formula	symmetry	case	theory	remark	A_iso(⁹³Nb) [MHz]
monoclinic hafnium dioxide	-	barium dopant on a hafnium site next to a niobium dopant on a hafnium site, charge -2, spin 1/2, about C1 symmetry, nucleus: Nb with 7 O at 1.92 to 2.38 Å, part of the defect and with the most spin	DD-PBE0 on HSE06 geometries	transition-metal guests' couplings missed their lab check; much of the isotropic part may be the PAW potential's error; the PAW potential put a test molecule's isotropic part far off; the orbital term is left out, and may be large	-254
α-aluminium oxide	#167	niobium dopant on an aluminum site, charge 0, spin 1, about C3 symmetry, nucleus: Nb with 6 O at 2.04 to 2.13 Å, part of the defect and with the most spin	PBEsol on HSE06 geometries	transition-metal guests' couplings missed their lab check; much of the isotropic part may be the PAW potential's error; the PAW potential put a test molecule's isotropic part far off; the orbital term is left out, and may be large	-154
diamond-cubic germanium	#227	substitutional niobium, at the measured lattice, charge -1, spin 1, about Td symmetry, nucleus: Nb with 4 Ge at 2.53 Å, part of the defect and with the most spin	r²SCAN on HSE06 geometries	transition-metal guests' couplings missed their lab check; a mean over unlike nuclei or directions; much of the isotropic part may be the PAW potential's error; the PAW potential put a test molecule's isotropic part far off; the orbital term is left out, and may be large; in a test radical the isotropic part was over 25% off the all-electron value	1.50
beta-trisilicon tetranitride	-	niobium dopant on a silicon site, charge -1, spin 1, about Cs symmetry, nucleus: Nb with 5 N at 1.96 to 2.60 Å, part of the defect and with the most spin	DFT-HSE06	transition-metal guests' couplings missed their lab check; much of the isotropic part may be the PAW potential's error; the PAW potential put a test molecule's isotropic part far off; the orbital term is left out, and may be large	-193
baddeleyite (zirconium oxide)	-	hafnium dopant on a zirconium site next to a niobium dopant on a zirconium site, charge -1, spin 1, about C1 symmetry, nucleus: Nb with 7 O at 2.11 to 2.28 Å, part of the defect and with the most spin	DD-PBE0 on HSE06 geometries	transition-metal guests' couplings missed their lab check; much of the isotropic part may be the PAW potential's error; the PAW potential put a test molecule's isotropic part far off; the orbital term is left out, and may be large	-236